Calculated properties

PBE predicts that half-Heusler LiAlGe has a net magnetization of 0.00 μB per atom.
r²SCAN predicts that KNaO [No. 98] has a net magnetization of 0.00 μB per atom.
r²SCAN predicts that Ba3WO3(BO3)2 [No. 160] has a net magnetization of 0.00 μB per atom.
r²SCAN+U predicts that LiYVO4 [No. 57] has a net magnetization of 0.00 μB per atom.
r²SCAN+U gives Ba4Mo2O7 [No. 12] a net magnetization of 0.00 μB per atom.
r²SCAN predicts that LiSrBi [No. 194] has a net magnetization of 0.00 μB per atom.
r²SCAN+rVV10 gives Ti2Ta3C3Br [No. 164] a net magnetization of 0.00 μB per atom.
PBE predicts that CaLa2NiO6 [No. 14] has a net magnetization of 0.00 μB per atom.
r²SCAN+rVV10 predicts that CaBi2IBr3 [No. 11] has a net magnetization of 0.00 μB per atom.
PBE gives silica (SiO2) [No. 44] a net magnetization of 0.00 μB per atom.
r²SCAN gives Gd3ZnGa2Al3 [No. 189] a net magnetization of 0.00 μB per atom.
HSE06 predicts that KBe2H5 [No. 5] has a net magnetization of 0.00 μB per atom.
PBE gives LuZrHgGa2 [No. 26] a net magnetization of 0.00 μB per atom.
r²SCAN+D4 gives HgH2 [Cmc21] a net magnetization of 0.00 μB per atom.
r²SCAN gives Y3Cu3O7 [No. 8] (remark: the magnetic order is undecided) a net magnetization of 0.00 μB per atom.
PBE gives NaErCl4 [No. 13] (remark: 4f moments left out) a net magnetization of 0.00 μB per atom.